Simulation summary

orthorhombic Au2GaSb (Pmn21) by GGA-PBE → volume 21.2 Å³ per atom
orthorhombic KAlSTe (Pmm2) by PBE+D4 → volume 31.7 Å³ per atom
orthorhombic CuBrCl (Imm2) by LDA (remark: doubtful) → volume 22.9 Å³ per atom
trigonal AgCu2Au (P3m1), under biaxial strain of +2.4% in the (10-10) plane by GGA-PBEsol → volume 14.7 Å³ per atom